We ran r2SCAN meta-GGA on the Mössbauer signal from 237Np nuclei in Na4NpTa3N8 (space group R-3m) and found that its δIS (Np, rel. to NpAl2) is -37 mm/s.
We ran r2SCAN meta-GGA on the Mössbauer signal from 237Np nuclei in alpha-Na2NpO4 and found that its δIS (Np, rel. to NpAl2) is -55 mm/s.
When the Mössbauer signal from 237Np nuclei in Rb3Np3ZrS8 (space group R-3m) is calculated with r2SCAN+rVV10, the δIS (Np, rel. to NpAl2) is 20 mm/s.
We ran r2SCAN meta-GGA on the Mössbauer signal from 237Np nuclei in NpCr2Ge2 (space group Immm) and found that its δIS (Np, rel. to NpAl2) is 16 mm/s.
When the Mössbauer signal from 237Np nuclei in LiTl2Np3O12 (space group R-3m) is calculated with r2SCAN meta-GGA, the δIS (Np, rel. to NpAl2) is -80 mm/s, the Np quadrupole coupling constant is 238.90 mm/s, the principal component of the electric field gradient at the neptunium site is 122 ×10²¹ V/m² and the asymmetry parameter of the electric field gradient at Np is 0.30.
We ran r2SCAN+rVV10 on the Mössbauer signal from 237Np nuclei in NpCl3F (space group C2/m) and found that its δIS (Np, rel. to NpAl2) is -4 mm/s.
When the Mössbauer signal from 237Np nuclei in Ba3In2NpO9 (space group P-3m1) is calculated with r2SCAN meta-GGA, the δIS (Np, rel. to NpAl2) is -62 mm/s.
We ran r2SCAN meta-GGA on the Mössbauer signal from 237Np nuclei in NpAl4 (space group Imma) and found that its δIS (Np, rel. to NpAl2) is 8 mm/s.
We ran r2SCAN+rVV10 on the Mössbauer signal from 237Np nuclei in Cs2K3NpS6 (space group C2/m) and found that its δIS (Np, rel. to NpAl2) is -48 mm/s.
We ran r2SCAN+rVV10 on the Mössbauer signal from 237Np nuclei in Cs3PaNp2Se6 (space group C2/m) and found that its δIS (Np, rel. to NpAl2) is 23 mm/s.
When the Mössbauer signal from 237Np nuclei in Tl3Ce3NpS8 (space group R-3m) is calculated with r2SCAN+rVV10, the δIS (Np, rel. to NpAl2) is -1 mm/s.
When the Mössbauer signal from 237Np nuclei in Rb4Y3NpS8 (space group R-3m) is calculated with r2SCAN+rVV10, the δIS (Np, rel. to NpAl2) is 21 mm/s.
When the Mössbauer signal from 237Np nuclei in Tl2AgNpBr8 (space group P2/m) is calculated with r2SCAN meta-GGA, the δIS (Np, rel. to NpAl2) is -1 mm/s.
When the 237Np Mössbauer spectrum of FeNpBr6 (space group P-31m) is calculated with r2SCAN+rVV10, the δIS (Np, rel. to NpAl2) is 0.00 mm/s.
We ran r2SCAN meta-GGA on the 237Np Mössbauer spectrum of NpIr2P2 (space group P4/nmm) and found that its δIS (Np, rel. to NpAl2) is 22 mm/s.
When the Mössbauer signal from 237Np nuclei in Rb2Pa2NpSe6 (space group C2/m) is calculated with r2SCAN+rVV10, the δIS (Np, rel. to NpAl2) is 23 mm/s.
When the Mössbauer signal from 237Np nuclei in Rb2NpI4Cl2 (space group C2/m) is calculated with r2SCAN meta-GGA, the δIS (Np, rel. to NpAl2) is -1 mm/s.
We ran r2SCAN+rVV10 on the Mössbauer signal from 237Np nuclei in K2CrNpSe4 (space group P2/m) and found that its δIS (Np, rel. to NpAl2) is 15 mm/s.
We ran r2SCAN+rVV10 on the Mössbauer signal from 237Np nuclei in Cs3Ac2NpSe6 (space group C2/m) and found that its δIS (Np, rel. to NpAl2) is 25 mm/s.
We ran r2SCAN meta-GGA on the 237Np Mössbauer spectrum of K2PtNp3O12 (space group R-3m) and found that its δIS (Np, rel. to NpAl2) is -61 mm/s.
When the Mössbauer signal from 237Np nuclei in UNpIr6 (space group P4/mmm) is calculated with r2SCAN meta-GGA, the δIS (Np, rel. to NpAl2) is -27 mm/s.
When the Mössbauer signal from 237Np nuclei in fluorite-type neptunium dihydride is calculated with r2SCAN meta-GGA, the δIS (Np, rel. to NpAl2) is 13 mm/s.
When the 237Np Mössbauer spectrum of Li4Np3VSe8 (space group R-3m) is calculated with r2SCAN meta-GGA, the δIS (Np, rel. to NpAl2) is 13 mm/s.
We ran r2SCAN meta-GGA on the Mössbauer signal from 237Np nuclei in KZnNpO5 (space group C2/c) and found that its δIS (Np, rel. to NpAl2) is -81 mm/s, its Np quadrupole coupling constant is -61.82 mm/s, its principal component of the electric field gradient at the neptunium site is -31.6 ×10²¹ V/m² and its asymmetry parameter of the electric field gradient at Np is 0.16.
When the Mössbauer signal from 237Np nuclei in LiNiNpS3 (space group P21/m) is calculated with r2SCAN meta-GGA, the δIS (Np, rel. to NpAl2) is 10 mm/s.
When the Mössbauer signal from 237Np nuclei in K3NpSb2Se6 (space group C2/m) is calculated with r2SCAN+rVV10, the δIS (Np, rel. to NpAl2) is 22 mm/s.
We ran r2SCAN meta-GGA on the Mössbauer signal from 237Np nuclei in Sr2CeNpN4 (space group P2/m) and found that its δIS (Np, rel. to NpAl2) is -10 mm/s.
When the Mössbauer signal from 237Np nuclei in SrNpO2(SeO3)2 (space group P-1) is calculated with r2SCAN meta-GGA, the δIS (Np, rel. to NpAl2) is -47 mm/s.
When the Mössbauer signal from 237Np nuclei in Rb3Y2NpSe6 (space group C2/m) is calculated with r2SCAN+rVV10, the δIS (Np, rel. to NpAl2) is 23 mm/s.
We ran r2SCAN meta-GGA on the Mössbauer signal from 237Np nuclei in Ba2NpO5 (space group C2/c) and found that its δIS (Np, rel. to NpAl2) is -60 mm/s.
When the Mössbauer signal from 237Np nuclei in Tl2NpGeS4 (space group P2/m) is calculated with r2SCAN+rVV10, the δIS (Np, rel. to NpAl2) is -3 mm/s.
We ran r2SCAN meta-GGA on the Mössbauer signal from 237Np nuclei in KNpSnBr6 (space group P-31c) and found that its δIS (Np, rel. to NpAl2) is 29 mm/s.